Computed values

F8 In1 Na2 Zn1 (P2/m) by r2SCAN → volume 13.4 Å³ per atom
C6H10Cl2N2O (P-1) by r2SCAN + spin-orbit coupling → r2SCAN gap with the coupling 3.79 eV
H7 Sr3 Tc1 (P6_3/mmc) by r2SCAN → formation energy -0.56 eV per atom
Al1 Cr1 Nb1 O6 (P4_2nm) by r2SCAN+U → site moments (Cr) 1.77 μB
Pt2 Sc1 Zn1 (I4/mmm) by r2SCAN → absorption of a small sphere in water (400 to 700 nm) 16 μm²/μm³, absorption of a small sphere in water (700 to 1350 nm) 3.6 μm²/μm³
Ce2 N4 Np1 (Pbam) by r2SCAN → plasma frequency 0.65 eV, rms Fermi velocity 0.78 ×10⁵ m/s, resistivity times mean free path 108 ×10⁻¹⁶ Ω m², lowest plasma frequency 0.60 eV, highest plasma frequency 0.70 eV, resistivity times mean free path along best axis 77.5 ×10⁻¹⁶ Ω m²
Cu1 Dy3 Se7 Sn1 (P6_3) by r2SCAN → field gradient Vzz (Cu) 8.30 ×10²¹ V/m², field gradient's asymmetry (Cu) 0.00, quadrupole coupling size (Cu) 44.1 MHz, highest NQR line (Cu) 22.1 MHz, field gradient Vzz (Sn) -2.06 ×10²¹ V/m², field gradient's asymmetry (Sn) 0.00
Ga3 Mg2 Rh2 (C2/m) by r2SCAN → interband ε2 (0.5 eV) 69, interband ε2 (0.75 eV) 46, interband ε2 (1 eV) 36, interband ε2 (1.25 eV) 26, interband ε2 (1.5 eV) 18, interband ε2 (2 eV) 13
Al1 Cu3 Se4 (I-42m) by r2SCAN → colour CIELAB (L*) 30, colour CIELAB (a*) 7, colour CIELAB (b*) -9, colour CIELAB (C*) 12
B1 Se3 Sn1 (P1) by r2SCAN+rVV10 → hole mass (at 15° from the normal to the bc plane) 0.25 m_e, hole mass (at 2° from [01−1]) 1.8 m_e, hole mass (at 15° from [011]) 3.8 m_e
Al1 Pd5 (Pnma) by r2SCAN → mean Bader charge (Pd) -0.40 e, mean Bader charge (Al) 2.00 e
Ba2CeGaS5 (Cmc21) by HSE06 → calculated least direct gap 2.11 eV
Bi4 Hf1 Zr3 (Pmmn) by r2SCAN+rVV10 → formation energy -0.40 eV per atom
C17H14FNO3 (P2_1) by r2SCAN+rVV10 → distance to the next valence band 0.00 eV
Cu2 O5 Pr2 (Pbam) by r2SCAN+U (remark: 4f levels left out) → energy above hull 17 meV/atom, density 7.37 g/cm³, net moment without 4f moments 0.00 μB per formula unit
Pd1 Tm1 Zn1 (Pnma) by r2SCAN → elastic constant (C11) 139 GPa, elastic constant (C12) 99.9 GPa, elastic constant (C13) 67.3 GPa, elastic constant (C22) 113 GPa, elastic constant (C23) 98.8 GPa, elastic constant (C33) 153 GPa
Fe1 Nb4 S8 (C2/m) by r2SCAN+rVV10 → plasma frequency 1.42 eV, rms Fermi velocity 1.93 ×10⁵ m/s, resistivity times mean free path 51.5 ×10⁻¹⁶ Ω m², lowest plasma frequency 0.82 eV, highest plasma frequency 1.77 eV, resistivity times mean free path along best axis 35.6 ×10⁻¹⁶ Ω m²
As1 Pd1 Pt3 (Cmcm) by r2SCAN → field gradient Vzz (As) -3.52 ×10²¹ V/m², field gradient's asymmetry (As) 0.44, quadrupole coupling size (As) 26.5 MHz, highest NQR line (As) 13.7 MHz
TiTa5 (P21/m) by r2SCAN → states at Fermi level with spin-orbit coupling 1.42 per eV per atom, cohesive energy with spin-orbit coupling 7.00 eV/atom
Ce3 In3 Ni1 Pt2 (P-62m) by r2SCAN → nearest neighbours (Ni–In) 2.70 Å, nearest neighbours (Pt–In) 2.99 Å, nearest neighbours (Ce–Pt) 3.04 Å
Co2 Mg1 Sn2 (Pmmn) by r2SCAN → mean Bader basin volume (Mg) 5.8 Å³, mean Bader basin volume (Co) 16.9 Å³, mean Bader basin volume (Sn) 23.4 Å³
Dy3 Ga8 Ir3 (Immm) by r2SCAN → interband ε2 (3 eV) 18, interband ε2 (5 eV) 9.6
indium orthoniobate (InNbO4) (Pnc2) by r2SCAN → field gradient Vzz (In) -5.70 ×10²¹ V/m², field gradient's asymmetry (In) 0.32, quadrupole coupling size (In) 106 MHz, highest NQR line (In) 17.6 MHz, field gradient Vzz (Nb) -10.6 ×10²¹ V/m², field gradient's asymmetry (Nb) 0.88
CsTmCoS3 (Cmcm) by r2SCAN+rVV10 → bulk modulus 36 GPa